Calculations on Hf substituting for Zr (11-fold site) in Zr6CuBi2 (space group P-62m) (16.7% Hf) with SCAN yield a density of states within about 0.4 eV of the Fermi energy of 0.714 states/eV per atom.
With DFT (r2SCAN), we obtain for a carbon atom occupying a nitrogen lattice site (C_N) (site 4 of 4) in monoclinic Hf2Ti5N7 (space group C2/m) (x_C = 7.14%) a density of states within about 0.4 eV of the Fermi energy of 0.373 states/eV per atom.
With DFT (PBE), we obtain for Ga4Al2N4SbP (space group Cm) (remark: doubtful) a density of states within about 0.4 eV of the Fermi energy of 0.120 states/eV per atom.
With r2SCAN+rVV10, we obtain for a manganese atom occupying a tungsten lattice site (Mn_W) in hexagonal TiW2CN2 (space group P-6m2) (on 1 of 8 sublattice sites) (remark: doubtful) a density of states within about 0.4 eV of the Fermi energy of 0.283 states/eV per atom.
Calculations on S substituting for C in TiAlC2 (space group R-3m) (1 in 14) with DFT (PBE) yield a density of states within about 0.4 eV of the Fermi energy of 0.353 states/eV per atom.
With DFT (PBEsol), we obtain for a sulfur atom occupying a carbon lattice site (S_C) in hexagonal Ta2W3CN4 (space group P-6m2) (on 1 of 4 sublattice sites) a density of states within about 0.4 eV of the Fermi energy of 0.371 states/eV per atom.
Calculations on rhombohedral Hf2CN (space group R-3m) with DFT (r2SCAN) yield a density of states within about 0.4 eV of the Fermi energy of 0.203 states/eV per atom.
Calculations on trigonal vanadium diselenide (VSe2) (space group P-3m1) with DFT (LDA) yield a density of states within about 0.4 eV of the Fermi energy of 0.669 states/eV per atom, a spin polarization around the Fermi energy of 0.71 % and a largest single-site spin moment (m_max) of 0.226 Bohr magnetons.
Calculations on CaF2-type nickel disilicide with DFT (LDA) yield a density of states within about 0.4 eV of the Fermi energy of 0.281 states/eV per atom.
With optB88-vdW, we obtain for a hafnium atom occupying a zirconium lattice site (Hf_Zr) in trigonal ZrReSi (space group P31m) (on 1 of 9 sublattice sites) a density of states within about 0.4 eV of the Fermi energy of 0.272 states/eV per atom.
Calculations on a phosphorus atom occupying an oxygen lattice site (P_O) in tetragonal BaTi2As2O (space group P4/mmm) (on 1 of 4 sublattice sites) with DFT (PBE) yield a density of states within about 0.4 eV of the Fermi energy of 0.702 states/eV per atom.
Calculations on orthorhombic WTiGe2 (space group Pmm2) with LAK yield a density of states within about 0.4 eV of the Fermi energy of 0.404 states/eV per atom.